First-principles data

formula & symmetry & method & electron band mass [m0] \\
\hline
C6HF2N3O6 & C2 & r²SCAN+D3(BJ) & 4.44 \\